Simulation summary

BaScPd<sub>2</sub>Ga<sub>2</sub> (P-3m1) | r²SCAN | wavelength (dip in reflectance) 550 nm | reflectance (dip in reflectance) 45 %
Ba<sub>2</sub>PdGa<sub>7</sub> (P-4m2) | r²SCAN | electrons per atom (filled shells, Ga 4p) 2.3 | band centre from the Fermi level (filled shells, Ga 4p) -3.11 eV
WFeSi (Pnma) | r²SCAN | largest spin moment within a sphere 2.08 μB | mean spin splitting in the top 1 eV of filled states 0.078 eV | mean spin splitting in the bottom 1 eV of empty states 0.051 eV | largest spin polarisation of a current 11 % | best other order less best altermagnet 9.2 meV per magnetic atom
Hf<sub>2</sub>PTe (P6<sub>3</sub>/mmc) | r²SCAN | resistivity times mean free path along worst axis 36.9 ×10⁻¹⁶ Ω m²
C<sub>2</sub>H<sub>8</sub>AsNO<sub>3</sub> (P2<sub>1</sub>) | r²SCAN+rVV10 | electrons per atom (filled shells, C 2p) 2.8 | band centre from the valence band top (filled shells, C 2p) -5.75 eV | electrons per atom (filled shells, H 1s) 0.6 | band centre from the valence band top (filled shells, H 1s) -6.32 eV | electrons per atom (filled shells, As 4s) 1.3 | band centre from the valence band top (filled shells, As 4s) -6.89 eV
Ti<sub>5</sub>Sn<sub>2</sub>N<sub>3</sub> (R-3m) | r²SCAN | interband ε2 (0.5 eV) 75 | interband ε2 (0.75 eV) 67 | interband ε2 (1 eV) 43 | interband ε2 (1.25 eV) 36 | interband ε2 (1.5 eV) 22 | interband ε2 (2 eV) 19
NaSCN·2H2O (C2/c) | r²SCAN+rVV10 | field gradient Vzz (S) 21.7 ×10²¹ V/m² | field gradient's asymmetry (S) 0.01 | quadrupole coupling size (S) 36.4 MHz | highest NQR line (S) 18.2 MHz
Hg<sub>2</sub>InF<sub>8</sub> (C2/m) | r²SCAN+rVV10 | volume 15 Å³ per atom